Calculations on the reaction O-H* + SiH2(NHtBu)2 → O-SiH2(NHtBu)* + tBuNH2 (first ligand exchange) on OH-terminated amorphous SiO2 (4.1 OH/nm²) (1.45 nm² cell) with RPBE//r2SCAN+rVV10 (remark: r2SCAN+rVV10 missed its lab check on barriers; one patch of a glass that a learned potential made) yield an activation barrier (from the adsorbed state) of -0.08 eV, a transition-state energy (relative to the separated reactants) of 0.19 eV, a reverse barrier (from the adsorbed products) of 0.49 eV and an overall barrier (largest rise from any state to a later one, desorption included) of 0.27 eV. With rev-vdW-DF2//r2SCAN+rVV10, we obtain for the etch step (*Si)(*SiH)SiF2 + HF(g) + HF(g) → (*SiH)SiF3 + *SiH + HF(g) (HF breaking the Si-Si back bond, with a second HF as the proton's relay; once the site has reacted with 1 HF) on hydrogen-terminated silicon (110) with one Si-H bond per top-layer atom (1.25 nm² cell) (remark: r2SCAN+rVV10 missed its lab check on barriers; a higher saddle may lie on the way) an activation barrier (from the adsorbed state) of 1.36 eV, a transition-state energy (relative to the separated reactants) of 0.67 eV and a reverse barrier (from an intermediate) of 2.71 eV.